DFT results

formula  symmetry  case  theory  remark  result
MoPt2-type CrNi2  Immm  -  GGA-PBEsol  -  density of states within about 0.2 eV of the Fermi energy 0.940 states/eV per atom; ⟨v_F⟩ 2.814 10⁵ m/s; Hill-averaged shear modulus G_H 125.3 GPa; VRH Young's modulus 323.7 GPa; Hill-averaged Poisson ratio 0.292; aggregate compressional wave velocity V_P 6.900 km s⁻¹
InCu2AgSe4  No. 121  fixed AgCd2InSe4 cell  HSE  -  density of states within about 0.2 eV of the Fermi energy 0.754 states/eV per atom
Ge7C  No. 6  -  GGA-PBEsol  -  density of states within about 0.2 eV of the Fermi energy 0.117 states/eV per atom; Hill-averaged shear modulus G_H 51.75 GPa; VRH Young's modulus 127.7 GPa; Hill-averaged Poisson ratio 0.234; hardness (Vickers, empirical estimate) 7.814 GPa; aggregate compressional wave velocity V_P 5.211 km s⁻¹
SnAuSb  No. 156  under 1.5 GPa pressure  MS-PBEl  -  density of states within about 0.2 eV of the Fermi energy 0.417 states/eV per atom; ⟨v_F⟩ 11.63 10⁵ m/s
AgFeSr2O6  No. 148  -  MS-PBEl  -  density of states within about 0.2 eV of the Fermi energy 0.312 states/eV per atom; electron spin polarization in an energy window around E_F -24.13 %; largest atomic spin magnetic moment 2.612 μ_B
Sn2Ge4SiC  No. 42  +2.4% strain along [001], no Poisson relaxation  HSE  -  density of states within about 0.2 eV of the Fermi energy 0.012 states/eV per atom; total energy per atom referenced to zero strain 5.232 meV per atom; σ_uniaxial (tensile > 0) 3.134 GPa
BaPdZn2Si  I4mm  +4.5% shear strain between [110] and [001]  HISS  -  density of states within about 0.2 eV of the Fermi energy 0.372 states/eV per atom; total energy per atom referenced to zero strain 3.890 meV per atom; shear stress component 1.472 GPa
MgTi2Zn  P4mm  -  GGA-PBEsol  -  density of states within about 0.2 eV of the Fermi energy 0.949 states/eV per atom; ⟨v_F⟩ 2.467 10⁵ m/s; Hill-averaged shear modulus G_H 33.45 GPa; VRH Young's modulus 88.19 GPa; elastic tensor component C11 136.7 GPa; elastic tensor component C12 21.10 GPa
TiZn2Ge  P4/mmm  -  DFT-LDA  -  density of states within about 0.2 eV of the Fermi energy 0.311 states/eV per atom; ⟨v_F⟩ 6.241 10⁵ m/s
AgYLaSr  No. 99  fixed CaLaYAg cell  r²SCAN  -  density of states within about 0.2 eV of the Fermi energy 1.184 states/eV per atom; free-carrier plasma energy averaged over all directions 2.929 eV; Drude ħω_p (ab-plane component) 3.170 eV; Drude ħω_p (c-axis component) 2.377 eV; mean ρ_0 × λ over crystal directions 20.63 10⁻¹⁶ Ω m²; basal-plane ρλ 18.00 10⁻¹⁶ Ω m²
ZnAuTa2  No. 35  -  HSEsol+SOC  -  density of states within about 0.2 eV of the Fermi energy 0.492 states/eV per atom; ⟨v_F⟩ 5.298 10⁵ m/s
Gd2BaO3  No. 164  -  DFT-LDA  not the ground state  density of states within about 0.2 eV of the Fermi energy 0.622 states/eV per atom; electron spin polarization in an energy window around E_F -52.86 %; largest atomic spin magnetic moment 6.774 μ_B
Ag2GeTe3  No. 44  -  MS-B86bl  -  density of states within about 0.2 eV of the Fermi energy 0.190 states/eV per atom
Cu3Ti5  No. 229  -  TM  -  density of states within about 0.2 eV of the Fermi energy 1.747 states/eV per atom
CoMn2Ge  No. 216  (001) in-plane biaxial strain of -2%  HSE  doubtful: the run may have ended in a false, metastable or unconverged electronic or spin state  density of states within about 0.2 eV of the Fermi energy 0.164 states/eV per atom; electron spin polarization in an energy window around E_F 65.58 %; largest atomic spin magnetic moment 3.981 μ_B; total energy per atom referenced to zero strain 1.935 meV per atom; average of the two in-plane principal stresses (tension taken as positive) -0.733 GPa
FeN2  No. 58  fixed RuN2 cell  DFT-LDA  -  density of states within about 0.2 eV of the Fermi energy 1.053 states/eV per atom; electron spin polarization in an energy window around E_F -59.37 %; largest atomic spin magnetic moment 0.512 μ_B
Sb3S2  No. 139  -  sX-LDA  -  density of states within about 0.2 eV of the Fermi energy 0.319 states/eV per atom
La2AgSi  Fm-3m  -  BLYP  -  density of states within about 0.2 eV of the Fermi energy 0.976 states/eV per atom; ⟨v_F⟩ 2.485 10⁵ m/s
V2TiC2  No. 166  -  OFR2  -  density of states within about 0.2 eV of the Fermi energy 0.343 states/eV per atom
L12 TaRh3  Pm-3m  -3.6% uniaxial strain along [110]  GGA-PBEsol  -  density of states within about 0.2 eV of the Fermi energy 0.523 states/eV per atom; ⟨v_F⟩ 5.355 10⁵ m/s; total energy per atom referenced to zero strain 30.03 meV per atom; σ_uniaxial (tensile > 0) -19.39 GPa
NiCaSi2  No. 194  -  HSE  -  density of states within about 0.2 eV of the Fermi energy 0.247 states/eV per atom
CuLa  No. 166  -  rev-vdW-DF2  -  density of states within about 0.2 eV of the Fermi energy 1.158 states/eV per atom
Hf4AsSnN2  No. 187  -  r²SCAN  -  density of states within about 0.2 eV of the Fermi energy 0.279 states/eV per atom
CuNiRh  No. 156  -  r²SCAN  -  density of states within about 0.2 eV of the Fermi energy 0.718 states/eV per atom; ⟨v_F⟩ 4.449 10⁵ m/s; electron spin polarization in an energy window around E_F -42.64 %; largest atomic spin magnetic moment 0.850 μ_B
Cu3Ir2Pt  No. 187  (0001) in-plane biaxial strain of +2.25%  r²SCAN  -  density of states within about 0.2 eV of the Fermi energy 1.160 states/eV per atom; average of the two in-plane principal stresses (tension taken as positive) 9.395 GPa
TiAgCu2  Fm-3m  -  HISS+SOC  -  density of states within about 0.2 eV of the Fermi energy 0.615 states/eV per atom; ⟨v_F⟩ 4.391 10⁵ m/s
PtAuAg2  P-6m2  -  GGA-PBEsol  -  density of states within about 0.2 eV of the Fermi energy 0.327 states/eV per atom; ⟨v_F⟩ 9.634 10⁵ m/s; Hill-averaged shear modulus G_H 47.36 GPa; VRH Young's modulus 130.1 GPa; elastic tensor component C11 257.8 GPa; elastic tensor component C12 146.4 GPa
NbHf2Se2Te4  No. 156  under uniaxial strain of +0.5% in the [11-20] direction  rVV10  -  density of states within about 0.2 eV of the Fermi energy 0.429 states/eV per atom; total energy per atom referenced to zero strain 0.179 meV per atom; σ_uniaxial (tensile > 0) 0.362 GPa
BaAgInSn2  Imm2  -  GGA-PBEsol  -  density of states within about 0.2 eV of the Fermi energy 0.328 states/eV per atom; Hill-averaged shear modulus G_H 18.62 GPa; VRH Young's modulus 49.81 GPa; free-carrier plasma energy averaged over all directions 4.045 eV; mean ρ_0 × λ over crystal directions 23.02 10⁻¹⁶ Ω m²; Hill-averaged Poisson ratio 0.337
HfNb5Pd2  Immm  -  OFR2  -  density of states within about 0.2 eV of the Fermi energy 1.029 states/eV per atom
β-AgMgSb  No. 129  (100) in-plane biaxial strain of +0.75%  GGA-PBEsol  -  density of states within about 0.2 eV of the Fermi energy 0.143 states/eV per atom; total energy per atom referenced to zero strain 0.740 meV per atom; average of the two in-plane principal stresses (tension taken as positive) 0.737 GPa
InScOSe2  No. 129  -  MS1  -  density of states within about 0.2 eV of the Fermi energy 0.292 states/eV per atom